InSc2Zn16 in #160 by r²SCAN => λ at the reflectance dip 620 nm, reflectance at the dip 59 %
CuYZr2 in #71 by r²SCAN => λ at the reflectance dip 570 nm, reflectance at the dip 53 %
SrPdN in P42/mmc by r²SCAN => λ at the reflectance dip 520 nm, reflectance at the dip 21 %
O6OsPb2 in #14 by r²SCAN => λ at the reflectance dip 450 nm, reflectance at the dip 29 %
Ga2Pd9Y in #123 by r²SCAN => λ at the reflectance dip 610 nm, reflectance at the dip 55 %
Ga4Ru4Sr3 in #217 by r²SCAN => λ at the reflectance dip 470 nm, reflectance at the dip 35 %
La3Cu2Sn7 in Cmmm by r²SCAN => λ at the reflectance dip 490 nm, reflectance at the dip 56 %
YScCuAl in F-43m by r²SCAN => λ at the reflectance dip 420 nm, reflectance at the dip 39 %
MoAl2 in Cmcm by r²SCAN => λ at the reflectance dip 670 nm, reflectance at the dip 43 %
SnY2 in #62 by r²SCAN => λ at the reflectance dip 410 nm, reflectance at the dip 41 %
Sr3Zn2Ga4 in C2/m by r²SCAN => λ at the reflectance dip 470 nm, reflectance at the dip 23 %
Ag6LaY5 in #65 by r²SCAN => λ at the reflectance dip 510 nm, reflectance at the dip 35 %